{"formula": "TmMgZn", "sg": "P-62m, #189", "xc": "r2SCAN+rVV10", "G-modulus [GPa]": 24.1, "elastic modulus [GPa]": 64.2}
{"formula": "Zr2NiAs", "sg": "P21/m", "case": "(100) surface, no spin", "xc": "r²SCAN", "E_surf [J/m²]": 1.78}